Calculations on the Sb_Ta defect in TaSi2 (tantalum disilicide) (No. 180) (chemical potentials bounded by the elemental phases or spontaneous vacancy formation, competing compounds not considered) with PBEsol on r2SCAN geometries (remark: not checked against measurements) yield a solution energy of Sb under Ta-rich conditions, relative to bulk Sb of 5.73 eV and a solution energy of Sb under Si-rich conditions, relative to bulk Sb of 3.98 eV.
Calculations on an extra Sc atom in amorphous Si2N2O (charge +2, Fermi level at mid-gap, mean over cells' lowest sites) with DFT-r2SCAN (remark: not checked against measurements; a learned potential made the glass; charge or spin leaves the guest in some cells; the guest binds to a flaw of the glass in some cells; the glass settled further in some cells) yield an incorporation energy with respect to bulk Sc of -0.01 eV and an E_sol (ref. free Sc atom) of -4.02 eV.
With optB86b-vdW on r2SCAN geometries, we obtain for the Bi_N defect in HfN (hafnium nitride) (No. 225) (chemical potentials bounded by the elemental phases or spontaneous vacancy formation, competing compounds not considered) (remark: not checked against measurements) a solution energy of Bi under Hf-rich conditions, relative to bulk Bi of 8.75 eV and a solution energy of Bi under N-rich conditions, relative to bulk Bi of 10.41 eV.
Calculations on the Li_Ti defect in TiSi2 (titanium disilicide) (No. 63) with RPBE on r2SCAN geometries (remark: not checked against measurements) yield a dissolution energy of Li with elemental bulk Li and Ti as reference states of 2.02 eV.
With DFT-r2SCAN, we obtain for an extra Ir atom in amorphous silicon oxycarbide with 9% C and no H (charge +2, Fermi level at mid-gap, mean over cells' lowest sites) (remark: not checked against measurements; the glass is a bond-switching model) an incorporation energy with respect to bulk Ir of 5.89 eV and an E_sol (ref. free Ir atom) of -1.22 eV.
Calculations on one N2 molecule in GeS2 (amorphous) (energetically preferred site in one glass model, centered 3.32 Å from the nearest atom of the unperturbed network, closest approach N–S at 3.13 Å) with PBE0-D3(BJ) on r2SCAN+rVV10 geometries (remark: not checked against measurements; a learned potential made the glass) yield an E_sol (vs. free gas, < 0 if bound) of -0.22 eV.
Calculations on Ca on V's site in VN (P-6m2) (rich limits set by the pure elements or spontaneous vacancies, ignoring other compounds) with PBEsol on r2SCAN geometries (remark: not checked against measurements; a structure wasn't relaxed in its final electronic state) yield a solution energy of Ca under V-rich conditions, relative to bulk Ca of 4.99 eV and a solution energy of Ca under N-rich conditions, relative to bulk Ca of 2.23 eV.
Calculations on one HCl molecule in amorphous TiSi2O6 (at one cell's lowest site, centred 2.96 Å from the nearest atom of the undisturbed glass, closest contact H to O 1.66 Å) with PBE0-D3(BJ) on r2SCAN+rVV10 geometries (remark: not checked against measurements; a learned potential made the glass; for the intact gas, which may also react with the glass) yield an E_sol (vs. free gas, < 0 if bound) of -0.52 eV.
With PBEsol on r2SCAN geometries, we obtain for Ir interstitial in a-La2Si2O7 (charge state q = +1, electron chemical potential at midgap, average over the cells' most stable sites) (remark: not checked against measurements; a learned potential made the glass) an incorporation energy with respect to bulk Ir of 3.08 eV and an E_sol (ref. free Ir atom) of -5.30 eV.
With DFT-r2SCAN, we obtain for the Ir_Al defect in V2AlC (vanadium aluminum carbide) (No. 194) (remark: not checked against measurements) a dissolution energy of Ir with elemental bulk Ir and Al as reference states of 0.03 eV.
With DFT-r2SCAN, we obtain for O bound to the Zr vacancy in ZrC (zirconium carbide) (No. 225) (O-Zr coordination number 5, off-lattice host C, incl. vacancy formation, μ_O from H2O with H2 as product, μ_Zr from the pure element) (remark: not checked against measurements) a solution energy E_sol excluding zero-point energy of 4.80 eV and a dissolution energy including zero-point vibrational energy of 4.56 eV.
With HSE06 on r2SCAN geometries, we obtain for Ru interstitial in a-GeSe (charge state 0, averaged over the lowest-energy site in each cell) (remark: not checked against measurements; a learned potential made the glass) an E_sol (ref. free Ru atom) of -6.17 eV.
With RPBE on r2SCAN geometries, we obtain for the La_Ti defect in TiB2 (titanium diboride) (No. 191) (chemical potentials bounded by the elemental phases or spontaneous vacancy formation, competing compounds not considered) (remark: not checked against measurements; may not be converged with the cell's size) a solution energy of La under Ti-rich conditions, relative to bulk La of 6.88 eV and a solution energy of La under B-rich conditions, relative to bulk La of 3.77 eV.
Calculations on the Be_Hf defect in HfB2 (hafnium diboride) (No. 191) with RPBE on r2SCAN geometries (remark: not checked against measurements; may not be converged with the cell's size) yield a dissolution energy of Be with elemental bulk Be and Hf as reference states of 4.03 eV.
Calculations on the Sn_C defect in W2C (ditungsten carbide) (No. 162) (lowest-energy inequivalent site) with optB86b-vdW on r2SCAN geometries (remark: not checked against measurements) yield a dissolution energy of Sn with bulk Sn and diamond as reference states of 7.28 eV.
Calculations on the Mn_Al defect in Ta2AlC (No. 194) with DFT-r2SCAN (remark: not checked against measurements) yield a dissolution energy of Mn with elemental bulk Mn and Al as reference states of 0.73 eV.
Calculations on the Ar_i defect in TaN (tantalum nitride) (No. 187) (Ar replaces N and the displaced N goes off-lattice (lowest-energy site), 6 Ta/4 N neighbours, vs. Ar gas) with PBEsol on rescaled r2SCAN geometries (remark: not checked against measurements; the small cell strains the interstitial, raising its energy; a lower, broken-up form of the interstitial isn't counted) yield a solution energy E_sol excluding zero-point energy of 16.47 eV and an impurity solution energy after r2SCAN zero-point correction of 16.54 eV.
With DFT-r2SCAN, we obtain for S bound to the Au vacancy in AuAl2 (purple plague) (No. 225) (S neighboring 8 Al, incl. Au vacancy formation, μ_S from S2(g), μ_Au from pure Au) (remark: not checked against measurements) a solution energy E_sol excluding zero-point energy of 0.75 eV and a dissolution energy including zero-point vibrational energy of 0.75 eV.
Calculations on the Pd_W defect in W (tungsten) (No. 223) (lowest-energy inequivalent site) with DFT-r2SCAN (remark: not checked against measurements) yield a heat of solution of Pd from bulk palladium of 0.65 eV.
With PBEsol on r2SCAN geometries, we obtain for the Rh_Ta defect in TaC (tantalum carbide) (No. 225) (chemical potentials bounded by the elemental phases or spontaneous vacancy formation, competing compounds not considered) (remark: not checked against measurements) a solution energy of Rh under Ta-rich conditions, relative to bulk Rh of 2.91 eV and a solution energy of Rh under C-rich conditions, relative to bulk Rh of 2.48 eV.
With PBEsol on r2SCAN geometries, we obtain for the Pt_Ti defect in TiSi (titanium monosilicide) (No. 62) (chemical potentials bounded by the elemental phases or spontaneous vacancy formation, competing compounds not considered) (remark: not checked against measurements) a solution energy of Pt under Ti-rich conditions, relative to bulk Pt of 1.89 eV and a solution energy of Pt under Si-rich conditions, relative to bulk Pt of 0.18 eV.
Calculations on Os on Mo's site in MoC (P-6m2) with RPBE on r2SCAN geometries (remark: not checked against measurements) yield a dissolution energy of Os with elemental bulk Os and Mo as reference states of 0.81 eV.
Calculations on the In_Nb defect in Nb2N (diniobium nitride) (No. 162) (chemical potentials bounded by the elemental phases or spontaneous vacancy formation, competing compounds not considered) with RPBE on r2SCAN geometries (remark: not checked against measurements) yield a solution energy of In under Nb-rich conditions, relative to bulk In of 2.98 eV and a solution energy of In under N-rich conditions, relative to bulk In of 1.76 eV.
Calculations on the Ru_Nb defect in NbSi2 (niobium disilicide) (No. 180) (chemical potentials bounded by the elemental phases or spontaneous vacancy formation, competing compounds not considered) with RPBE on r2SCAN geometries (remark: not checked against measurements) yield a solution energy of Ru under Nb-rich conditions, relative to bulk Ru of 0.76 eV and a solution energy of Ru under Si-rich conditions, relative to bulk Ru of -0.82 eV.
Calculations on the Bi_Mo defect in Mo3Si (trimolybdenum silicide) (No. 223) (chemical potentials bounded by the elemental phases or spontaneous vacancy formation, competing compounds not considered) with RPBE on r2SCAN geometries (remark: not checked against measurements) yield a solution energy of Bi under Mo-rich conditions, relative to bulk Bi of 4.96 eV and a solution energy of Bi under Si-rich conditions, relative to bulk Bi of 4.55 eV.
With DD-PBE0 on r2SCAN geometries, we obtain for Co interstitial in a-Sc2O3 (charge state q = +2, electron chemical potential at midgap, average over the cells' most stable sites) (remark: not checked against measurements; a learned potential made the glass) an E_sol (ref. free Co atom) of -3.47 eV.
Calculations on the Mg_i defect in Ti2CN (No. 141) (alloy with an ordered atomic arrangement) with optB86b-vdW on r2SCAN geometries (remark: not checked against measurements) yield a heat of solution of Mg from bulk magnesium of 8.67 eV.
With rev-vdW-DF2 on r2SCAN+rVV10 geometries, we obtain for one N2 molecule in Na2Si2O5 (amorphous) (energetically preferred site in one glass model, centered 2.85 Å from the nearest atom of the unperturbed network, closest approach N–Na at 2.45 Å) (remark: not checked against measurements; a learned potential made the glass) an E_sol (vs. free gas, < 0 if bound) of -0.04 eV.
With optB86b-vdW on r2SCAN geometries, we obtain for the Zn_i defect in Zr (zirconium) (No. 194) (remark: not checked against measurements) a heat of solution of Zn from bulk zinc of 1.68 eV.
Calculations on interstitial Sc in WN (Pm-3m) with RPBE on r2SCAN geometries (remark: not checked against measurements) yield a heat of solution of Sc from bulk scandium of -2.12 eV.
Calculations on the Cd_N defect in Ti2N (dititanium nitride) (No. 136) with RPBE on r2SCAN geometries (remark: not checked against measurements) yield a Cd impurity formation energy, referenced to bulk Cd and N2 of 8.96 eV.
With optB86b-vdW on r2SCAN geometries, we obtain for Os on Ta's site in Ta4N3 (I4/mmm) (vacancy-ordered rock-salt structure, the lowest of the inequivalent sites) (remark: not checked against measurements) a dissolution energy of Os with elemental bulk Os and Ta as reference states of 3.05 eV.